With r2SCAN, we obtain for MgCd2Hg2Se5 (#119) an electron band mass of 0.07 m_e.